compound, symmetry, system, measured, functional, remark, formation energy per atom [eV/atom]
Ge1 Sn1 Te3, P-31m, "free-standing 2D crystal, 1-layer-thick film", -, hybrid DFT (HSE06), doubtful: it includes the strain energy of another functional's geometry, -0.14
C1 Ge2 Si4 Sn1, Cm, -, -, vdW-DF3-opt1, -, 0.32
Cr1 Ni5, P-62m, -, -, hybrid DFT (HSE06), doubtful: it includes the strain energy of another functional's geometry, 0.13
FeSi-type PtAl, -, -, formation enthalpy = -47.95 kcal/mol (298 K), r²SCAN+rVV10, -, -1.09